First-principles data

formula & case & method & remark & result \\
\hline
TiN(111), with a full layer of NH in the places of the next N & surface N atom (bonded to 3 Ti, and to C of the adsorbate; 0.2 Å above the adsorbate-free surface's top heavy atom) beside intact adsorbed CO, coverage 1.08 per nm² & r²SCAN on r²SCAN+rVV10 geometries & an idealized termination; a bond of the surface opens & ground-state q$_{Bader}$(N) -1.55 e; q$_{Bader}$(N) with the core hole (hole charge included) -1.31 e \\
bare (10$\bar{1}$0) β-Si$_{3}$N$_{4}$ & surface N atom (bonded to 2 Si, and to Si of the adsorbate; level with the adsorbate-free surface's top heavy atom) beside reacted SiMe3Cl (split into C3H9Si (on N) and Cl (on Si)), coverage 0.76 per nm² & r²SCAN on r²SCAN+rVV10 geometries & other products may be lower & ground-state q$_{Bader}$(N) -2.29 e; q$_{Bader}$(N) with the core hole (hole charge included) -1.72 e \\
aluminium nitride & boron–lithium complex ($\mathrm{B_{Al}}$–$\mathrm{Li_{Al}}$), charge -2, atom: N with 1 B at 1.54 Å, 2 Al at 1.86 to 1.87 Å and 1 Li at 2.12 Å, 1.5 Å from the defect & r2SCAN & - & N Bader charge q (ground state) -2.31 e; Bader charge difference Δq of N (defective minus pristine crystal) 0.09 e \\
bare (0001)-oriented ruthenium surface & N atom (bonded to 2 C and Zr) of intact adsorbed ZrCp(NMe2)3, coverage 0.99 per nm² & r²SCAN on r²SCAN+rVV10 geometries & partly dissociated, with a bond stretched by over 18%; the hole is probably overscreened in this small cell; a charge-transfer final state, so the main line may lie higher & q$_{Bader}$(N) with the core hole (hole charge included) -1.20 e; number of electrons gained by the adsorbate on core-hole formation from Bader analysis, which overestimates the charge transfer 0.82 \\
hydroxylated anatase TiO$_{2}$(001) at a terminal OH coverage of 4.7 nm⁻² & N atom (in C8H24N4Ta; bonded to 2 C and Ta; one of 4 alike) of the adsorbed product of the step O-H* + Ta(NMe2)5 → O-Ta(NMe2)4* + HNMe2, coverage 0.78 per nm² & r²SCAN on r²SCAN+rVV10 geometries & the real surface's full reconstruction is left out; the product may have lower forms & ground-state q$_{Bader}$(N) -1.25 e; q$_{Bader}$(N) with the core hole (hole charge included) -1.18 e; number of electrons gained by the adsorbate on core-hole formation from Bader analysis, which overestimates the charge transfer 0.13; spread of the N 1s initial-state shifts across like atoms (highest minus lowest) 0.61 eV \\
clean (010) face of orthorhombic NiSi (Pnma, shortest axis b) & N atom (bonded to 2 C and Hf, and to Ni of the surface) of intact adsorbed HfCp(NMe2)3, coverage 0.44 per nm² & r²SCAN on r²SCAN+rVV10 geometries & the thin slab distorts; the surface is metastable, as it has a lower form & ground-state q$_{Bader}$(N) -1.23 e; q$_{Bader}$(N) with the core hole (hole charge included) -1.19 e; number of electrons gained by the adsorbate on core-hole formation from Bader analysis, which overestimates the charge transfer 0.51 \\
bare (111)-oriented iridium surface & N atom (in C6H18N3Ti; bonded to 2 C and Ti) of the adsorbed product of the step Ti(NMe2)4 → Ti(NMe2)3* + NMe2*, coverage 0.98 per nm² & r²SCAN on r²SCAN+rVV10 geometries & the product may have lower forms; the hole is probably overscreened in this small cell & q$_{Bader}$(N) with the core hole (hole charge included) -1.18 e; number of electrons gained by the adsorbate on core-hole formation from Bader analysis, which overestimates the charge transfer 0.73 \\
(010)-oriented monoclinic HfO$_{2}$ between two (001)-oriented TiN electrodes with O added at an areal density of 3.7 nm⁻² & N atom (bonded to 5 Ti at 2.05 to 2.10 Å; 2.2 Å from the defect's centre; 4.2 Å into the electrode from the electrode's outer plane) at a Ti vacancy (4.2 Å into the electrode from the electrode's outer plane) in a stack & r2SCAN & one small model of the interface & q$_{Bader}$(N) in the ground state -1.71 e \\
gallium mononitride & scandium–vacancy complex ($\mathrm{Sc_{Ga}}$–$\mathrm{Vac_{N}}$), charge +1 & r2SCAN & the vacancy's electrons may be shared out unevenly & ⟨q$_{Bader}$⟩ over 2 N atoms at 3.7 Å from the defect centre -1.60 e \\
unpassivated germanium (100) in the p(2×2) tilted-dimer structure & N atom (bonded to 2 C and Zr, and to Ge of the surface; one of 2 alike) of intact adsorbed Zr(NMe2)4, coverage 0.78 per nm² & r²SCAN on r²SCAN+rVV10 geometries & - & ground-state q$_{Bader}$(N) -1.30 e; q$_{Bader}$(N) with the core hole (hole charge included) -1.23 e; number of electrons gained by the adsorbate on core-hole formation from Bader analysis, which overestimates the charge transfer 0.32 \\
clean ($\bar{1}$11)-oriented monoclinic ZrO$_{2}$ surface & N atom (in C2H6N; bonded to 2 C, and to Zr of the surface; N-C 1.43 to 1.45 Å, N-surface Zr 2.13 Å) of the adsorbed product of the step Hf(NMe2)3* → Hf(NMe2)2* + NMe2* (earlier: Hf(NMe2)4 dissociates at its bond to NMe2), coverage 0.75 per nm² & r²SCAN on r²SCAN+rVV10 geometries & the product may have lower forms & ground-state q$_{Bader}$(N) -1.28 e; q$_{Bader}$(N) with the core hole (hole charge included) -1.21 e; number of electrons gained by the adsorbate on core-hole formation from Bader analysis, which overestimates the charge transfer 0.28 \\
single N atom inserted into amorphous W$_{2}$C & in one cell, at the highest saddle of the easiest endless path, with nearby atoms C 1.84, W 2.05, W 2.07, W 2.11, W 2.13, W 2.59 Å away & r2SCAN & a learned potential made the glass & AIM charge of N -1.28 e; approx. partial volume V_N 5.3 Å3; displacement of the most displaced host atom (C) 1.04 Å \\
single N atom inserted into amorphous Mo$_{2}$C & in one cell, at the highest saddle of the easiest endless path, with nearby atoms Mo 1.87, Mo 1.98, Mo 2.05 Å away & r2SCAN & a learned potential made the glass & AIM charge of N -1.26 e; approx. partial volume V_N 10.2 Å3; displacement of the most displaced host atom (C) 1.51 Å \\
bare Pt(111) & N atom (in N2; bonded to N) of reacted N2O (split into N2 (on Pt) and O (on Pt)), coverage 0.94 per nm² & r²SCAN on r²SCAN+rVV10 geometries & other products may be lower & ground-state q$_{Bader}$(N) 0.39 e; q$_{Bader}$(N) with the core hole (hole charge included) -0.57 e; number of electrons gained by the adsorbate on core-hole formation from Bader analysis, which overestimates the charge transfer 0.94 \\